Calculated properties

rutile NiF2 in P42/mnm, Li substituting for Ni, 1 in 8 | DFT-PBEsol (remark: not the ground state; doubtful) | calculated maximum bandgap in the neighbourhood of the Fermi energy: 0.538 eV | calculated energy separation between the highest filled and lowest empty states: 0.000 eV; vs experiment: undoped NiF2 (P42/mnm): band gap = 9.0 eV
HfTi3O8 in C222, F substituting for O (site 1 of 3), 1 in 24 | DFT-PBE | calculated maximum bandgap in the neighbourhood of the Fermi energy: 2.606 eV | calculated energy separation between the highest filled and lowest empty states: 0.000 eV